Computed values

When Al3Ga3P4Sb2 in Pmm2 is calculated with PBEsol, the lattice constant a is 4.011 Å, the lattice constant b is 12.05 Å and the c is 5.669 Å. When Al8CaBa in Cmmm is calculated with PBE, the lattice constant a is 6.306 Å, the lattice constant b is 11.30 Å and the c is 6.312 Å.